Calculated properties

formula & symmetry & functional & result \\
\hline
AgLa$_{2}$Zn & No. 123 & r2SCAN & nearest neighbours (La–Zn) 3.23 Å; nearest neighbours (La–Ag) 3.32 Å \\
NdS$_{6}$Tb$_{3}$ & No. 11 & r2SCAN & hole mass (at 2° from [10−1]) 0.35 m_e; hole mass (along b) 1.4 m_e; hole mass (at 4° from [101]) 2.0 m_e \\